* 2H-WSe2 (P63/mmc), +1.5% biaxial strain in the (0001) plane: PBEsol on HSE06 bands with spin–orbit coupling 300 K electron mobility, perpendicular to the plane of strain 3.419 cm²/(V s), hole mobility at 300 K averaged over x, y and z 608.9 cm²/(V s), in-plane averaged hole mobility μh (strained plane, T = 300 K) 721.1 cm²/(V s), 300 K hole mobility in the direction normal to the strained plane 384.6 cm²/(V s); vs experiment: WSe2 (P63/mmc): hole mobility 200 cm²/(V s) (single crystal, 1e+17 carriers per cm³, p-type, as-grown); unstrained WSe2 (P63/mmc): electron mobility 100 cm²/(V s)